Calculated properties

* cluster of 4 Au atoms on the bare RuO2(110) surface, adsorbed without reacting with the surface: RPBE (remark: the same calculation in r2SCAN+rVV10 missed its lab check; the slab's magnetism may be an artefact) E(heaped or upright) − E(flat-lying) -0.21 eV
* supported Re_2 cluster on a single layer of MoSe2, adsorbed without reacting with the surface: r2SCAN+rVV10 (remark: this method missed its lab check; rests on an intact structure that is metastable against reacting with the surface; the flat form isn't level) E(heaped or upright) − E(flat-lying) -0.64 eV
* cluster of 3 W atoms on the bare IrO2(110) surface, adsorbed without reacting with the surface: RPBE (remark: the same calculation in r2SCAN+rVV10 missed its lab check; may include a change of the surface itself; rests on an intact structure that is metastable against reacting with the surface; the thin slab distorts) E(heaped or upright) − E(flat-lying) 0.50 eV
* supported Re_3 cluster on a single layer of MoS2, adsorbed without reacting with the surface: DFT-PBEsol (remark: the same calculation in r2SCAN+rVV10 missed its lab check; rests on an intact structure that is metastable against reacting with the surface) E(heaped or upright) − E(flat-lying) -0.98 eV
* a 3-atom Mg cluster on α-cristobalite SiO2(101) with 4.9 single silanols per nm², unreacted with the surface: r2SCAN+rVV10 (remark: this method missed its lab check; may include a change of the surface itself) E(heaped or upright) − E(flat-lying) 0.10 eV
* m-HfO2(-111)-supported Mg_6 cluster (bare support), adsorbed without reacting with the surface: DFT-PBEsol (remark: the same calculation in r2SCAN+rVV10 missed its lab check; a larger cell may hold a lower, longer shape) E(heaped or upright) − E(flat-lying) 0.02 eV
* a 3-atom Mg cluster on monolayer MoTe2, unreacted with the surface: rev-vdW-DF2 (remark: the same calculation in r2SCAN+rVV10 missed its lab check; the program warned about an electronic state) E(heaped or upright) − E(flat-lying) 0.90 eV
* a 3-atom In cluster on bare TiC(100), unreacted with the surface: DFT-PBEsol (remark: the same calculation in r2SCAN+rVV10 missed its lab check) E(heaped or upright) − E(flat-lying) 0.76 eV
* a 4-atom Nb cluster on bare wurtzite ZnO(10-10), unreacted with the surface: HSE06+D3(BJ)//r2SCAN+rVV10 (remark: the same calculation in r2SCAN+rVV10 missed its lab check; rests on an intact structure that is metastable against reacting with the surface; the program warned about an electronic state; the flat form isn't level) E(heaped or upright) − E(flat-lying) 1.01 eV
* Zn_4 on Si(100)-(2×1) fully terminated by H at one H per dimer atom, adsorbed without reacting with the surface: DFT-PBEsol (remark: the same calculation in r2SCAN+rVV10 missed its lab check) E(heaped or upright) − E(flat-lying) 0.12 eV
* a 6-atom Al cluster on bare RuAl(110), unreacted with the surface: DFT-PBEsol (remark: the same calculation in r2SCAN+rVV10 missed its lab check; a larger cell may hold a lower, longer shape) E(heaped or upright) − E(flat-lying) 1.29 eV
* 1T-SnS2-monolayer-supported Sn2 cluster, adsorbed without reacting with the surface: r2SCAN+rVV10 (remark: this method missed its lab check) E(heaped or upright) − E(flat-lying) 1.15 eV
* supported Bi_2 cluster on SiC(0001) (4H polytype, one terminal H on every top Si site), adsorbed without reacting with the surface: rev-vdW-DF2 (remark: the same calculation in r2SCAN+rVV10 missed its lab check) E(heaped or upright) − E(flat-lying) 0.05 eV
* cluster of 3 Zn atoms on the bare NiAl(110) surface, adsorbed without reacting with the surface: r2SCAN+rVV10 (remark: this method missed its lab check) E(heaped or upright) − E(flat-lying) 0.40 eV
* Zn_4 on monolayer h-BN, adsorbed without reacting with the surface: rev-vdW-DF2 (remark: the same calculation in r2SCAN+rVV10 missed its lab check) E(heaped or upright) − E(flat-lying) -0.30 eV
* 6-atom Re cluster on β-Si3N4(10-10) with 4.5 NH2 and 4.5 NH per nm², adsorbed without reacting with the surface: r2SCAN+rVV10 (remark: this method missed its lab check; may include a change of the surface itself) E(heaped or upright) − E(flat-lying) -4.81 eV